Calculated properties

With SOGGA11, we obtain for Mo3Ir2 (P4/mmm) a theoretical band gap of 0.0 eV.
Calculations on cubic TiMnCoGa (F-43m) with PBEsol yield a density of states within about 0.2 eV of the Fermi level of 1.071 states/eV per atom, a mean Fermi velocity of 1.346 10⁵ m/s, a spin polarisation near the Fermi level of -89.57 %, a shear modulus (Hill average) of 99.87 GPa, a Young's modulus (Hill average) of 257.1 GPa and an elastic constant C11 of 300.3 GPa.
Calculations on monoclinic O2BrF (Cc) (under an applied pressure of 1 GPa) with HSE06+D3 yield a volume of 16 Å³ per atom.
With PBEsol, we obtain for tetragonal HfFeRhIn (P-42m) a volume of 15 Å³ per atom.
Calculations on cubic Sr2FeZnO6 (Fm-3m) (under an applied pressure of 6 GPa) with SCAN yield a theoretical band gap of 0.0 eV.
Calculations on Ba2ScBiPb2O9 (Cmmm) with r²SCAN yield a theoretical band gap of 1.2 eV.
Calculations on rhombohedral BaCoC2O6 (R-3m) (AFM, alternating (10-11) planes) with PBEsol yield a magnetic moment of 0.0 μB per atom.
With v2-sregTM, we obtain for trigonal TiMoS2Te2 (P3m1) (in the ZrMoS2Te2 lattice) a density of states within about 0.2 eV of the Fermi level of 0.442 states/eV per atom.